r²SCAN on r²SCAN+rVV10 geometries gives a surface Al atom (bonded to 3 O, and to Cl of the adsorbate; 0.2 Å below the adsorbate-free surface's top heavy atom) beside reacted SiCl4 (split into Cl2Si (on O) and 2 × Cl (on Al)) on clean surface of Al<sub>2</sub>O<sub>3</sub> in the amorphous phase (coverage 0.90 per nm²) (remark: one small patch, and a learned potential made the glass; other products may be lower) a Bader charge of Al (ground state) of 2.46 e and a Bader charge of Al (with the core hole, counting its charge) of 2.85 e.